Simulation summary

At the optB88-vdW level, AgGaSeTe (Cm) shows a DOS near EF (about ±0.2 eV) of 0.425 states/eV per atom and an average Fermi velocity of 6.668 10⁵ m/s.
At the GGA-PBEsol level, a (100) surface slab of ScAg2 (about 7 Å thick, with Hg for the outermost Ag) shows a DOS near EF (about ±0.2 eV) of 0.769 states/eV per atom.